[r2SCAN ΔSCF on r2SCAN+rVV10 geometries] bare W(110) slab, surface W atom (bonded to H and 10 W, and to Si of the adsorbate; level with the adsorbate-free surface's top heavy atom; one of 3 alike) beside the adsorbed product of the step SiH3* → SiH2* + H* (earlier: SiH4 dissociates at its bond to H), surface concentration Γ = 0.88 nm⁻² (remark: its lab check passed, but had no case like this; the product may have lower forms): binding energy of the W 4f7/2 photoemission line (zero at the Fermi level, calibrated using one measured line) = 31.17 eV, W 4f7/2 core-level shift with respect to the substrate line = -0.22 eV, initial-state W 4f7/2 chemical shift referenced to the substrate signal = -0.11 eV, final-state contribution to the W 4f7/2 core-level shift relative to the substrate peak = -0.11 eV
[RPBE//rev-vdW-DF2] reaction Rh(MeCp)(chd)* → Rh(cyclo[C(CH2)CHCHCHCH])(chd)* + H* on Rh(211) precovered with 1.7 (MeCp) per nm², 1.78 nm² cell, chd: 1,3-cyclohexadiene (remark: the layer has a lower arrangement that the search missed): ETS relative to the gas-phase reactant = 1.09 eV, coverage-induced shift of the transition-state energy from its clean-surface value, both relative to the gas phase = 0.58 eV